Q: What does GGA-PBEsol give for orthorhombic Ca6Zn5Sn (space group Immm)?
A: The near-Fermi-level density of states (DOS, window half-width ≈ 0.4 eV) is 0.561 states/eV per atom.